DFT results

crystal  symmetry  case  theory  remark  result
orthorhombic RbAu₂PSe₄  I222, orthorhombic  -  PET-MAD-S 1.6 (machine-learned potential)  -  formation energy -0.4 eV per atom
monoclinic RuAgCu₂  P2/m, monoclinic  -  MACE-MPA-0 (machine-learned potential)  without LO-TO splitting  highest zone-center phonon frequency 223 cm⁻¹
monoclinic FeNb₂S₆  Cm, monoclinic  uniaxial strain ∥ [010]: +1.6%  r2SCAN+D3(BJ)  -  calculated smallest direct gap 1.275 eV
orthorhombic Sc₈Ru₆CoRh  Cmmm, orthorhombic  uniaxial [010] strain of +4.5%, laterally clamped  PET-OMAD-S (machine-learned potential)  -  energy relative to the unstrained cell 21.93 meV/atom; uniaxial stress, positive in tension 9.534 GPa
tetragonal PtFe₆Ni₇  P4/mmm, tetragonal  -  DFT (PBEsol)  -  spin polarisation near the Fermi level -33.61 %; largest spin moment on one atom 2.610 μB
triclinic MgGaAlSe₂STe  P1, triclinic  -  PET-MAD-S 1.6 (machine-learned potential)  -  formation energy -1.0 eV per atom
Ga2SnTe  I-42d  +3% uniaxial strain along [100], other dimensions held  DFT (r2SCAN)  -  energy relative to the unstrained cell 5.298 meV/atom; uniaxial stress, positive in tension 1.955 GPa
tetragonal Hf₄FeZn₃  P4/mmm, tetragonal  ferromagnetic configuration  DFT (PBEsol)  -  lattice constant a 3.199 Å; lattice constant c 13.04 Å; density 12.02 g/cm³; mean distance to the nearest neighbour 2.771 Å
trigonal Ga₈Bi₄As₃Sb  P3m1, trigonal  -  DFT (PBEsol)  -  formation energy 0.0 eV per atom
cubic MoReIrGe  F4̄3m, cubic  keeping the MoMnIrGe lattice  DFT (r2SCAN)  -  mean distance to the nearest neighbour 2.633 Å; mean distance from the Re site to its 8 nearest neighbours 2.633 Å
rhombohedral Lu₂TeS  R3m, rhombohedral  -  DFT (r2SCAN)  -  formation energy -1.7 eV per atom
CrB-type YGe  -  -  HISS  -  density of states within about 0.2 eV of the Fermi level 0.373 states/eV per atom; mean Fermi velocity 5.963 10⁵ m/s; shear modulus (Hill average) 64.59 GPa; Young's modulus (Hill average) 155.5 GPa; Poisson's ratio (Hill average) 0.204; longitudinal speed of sound in a polycrystal 5.399 km/s